Simulation summary

Within ωB97X-D3(BJ), gaseous SiH3(vinyl)⁺ (doublet, cation of: vinylsilane) is found to have a largest H-Si-H angle of 116 degrees.
gaseous SiH3Br⁻ (doublet, anion of: bromosilane) was studied in ωB97X-D3(BJ) (remark: the ion is at best metastable), where its largest H-Si-H angle equals 106 degrees.